r2SCAN meta-GGA predicts that CrMn3Zn4 (P4/mmm) (remark: not the ground state; doubtful) has an electronic DOS in a window of about ±0.2 eV centered on the Fermi energy of 0.584 states/eV per atom and a DOS spin polarization near E$_F$ of -35.59 %.
DFT (PBEsol) predicts that strontium lead niobium oxide (Sr$_2$PbNbO$_6$) (#99) has an electronic DOS in a window of about ±0.2 eV centered on the Fermi energy of 0.125 states/eV per atom.
AM05 predicts that vanadium hafnium silicide (VHfSi$_2$) (#47) (keeping the VTiSi$_2$ lattice) has an electronic DOS in a window of about ±0.2 eV centered on the Fermi energy of 0.589 states/eV per atom and a Fermi-surface average of v$_F$ of 4.391 10⁵ m/s.
LDA+SOC gives InGaNAs (#156) an electronic DOS in a window of about ±0.2 eV centered on the Fermi energy of 0.097 states/eV per atom.
PBEsol+D3(BJ) predicts that Mg (#225) has an electronic DOS in a window of about ±0.2 eV centered on the Fermi energy of 0.463 states/eV per atom.
DFT (PBE) predicts that Cu2AsCl (P3m1) (+2% biaxial strain in the (0001) plane) has an electronic DOS in a window of about ±0.2 eV centered on the Fermi energy of 0.420 states/eV per atom and a Fermi-surface average of v$_F$ of 4.508 10⁵ m/s.
DFT (PBEsol) predicts that indium oxide (In$_2$O$_3$) (#164) (keeping the Y$_2$O$_3$ lattice) has an electronic DOS in a window of about ±0.2 eV centered on the Fermi energy of 0.022 states/eV per atom.
optB88-vdW predicts that W$_2$MoC$_3$Si$_3$ (#107) has an electronic DOS in a window of about ±0.2 eV centered on the Fermi energy of 0.392 states/eV per atom.
PW91 predicts that AsVSe$_4$ (#187) has an electronic DOS in a window of about ±0.2 eV centered on the Fermi energy of 0.338 states/eV per atom, a DOS spin polarization near E$_F$ of -21.67 % and a maximum local spin moment of 0.893 μB.
DFT (PBEsol) gives MgAl2 (Fd-3m) an electronic DOS in a window of about ±0.2 eV centered on the Fermi energy of 0.347 states/eV per atom.
GFN1-xTB (tight binding) predicts that Ge$_5$Si$_2$C (#156) ((0001) plane strained biaxially by -1%) has an electronic DOS in a window of about ±0.2 eV centered on the Fermi energy of 0.154 states/eV per atom, an energy relative to the unstrained structure of 2.169 meV per atom and an average of the two in-plane principal stresses (tension taken as positive) of -1.703 GPa.
r2SCAN meta-GGA predicts that the Mo-Ru-Al compound MoRu$_2$Al (#225) has an electronic DOS in a window of about ±0.2 eV centered on the Fermi energy of 0.926 states/eV per atom, a Fermi-surface average of v$_F$ of 2.523 10⁵ m/s, a polycrystalline shear modulus in the Voigt-Reuss-Hill approximation of 95.08 GPa, a Young's modulus E in the Hill approximation of 254.7 GPa, a C11 of 353.0 GPa and a C12 of 219.7 GPa.
DFT (PBE) predicts that γ-TiAl (P4/mmm) (+2% uniaxial strain along [100], other dimensions held) has an electronic DOS in a window of about ±0.2 eV centered on the Fermi energy of 0.918 states/eV per atom, a Fermi-surface average of v$_F$ of 3.656 10⁵ m/s, an energy relative to the unstrained structure of 4.134 meV per atom and a longitudinal stress in uniaxial tension (+) or compression (−) of 3.706 GPa.
DFT (PBEsol) predicts that zirconium titanium platinum silicide (Zr$_2$TiPtSi$_4$) (#6) (remark: doubtful: the average over energy may be far from the value at the Fermi level itself, and can even change the other way) has an electronic DOS in a window of about ±0.2 eV centered on the Fermi energy of 0.508 states/eV per atom.
DFT-LDA gives tungsten molybdenum carbide (WMoC) (#156) an electronic DOS in a window of about ±0.2 eV centered on the Fermi energy of 0.464 states/eV per atom and a Fermi-surface average of v$_F$ of 6.583 10⁵ m/s.
DFT (PBE) predicts that TiCu (R-3m) has an electronic DOS in a window of about ±0.2 eV centered on the Fermi energy of 1.229 states/eV per atom.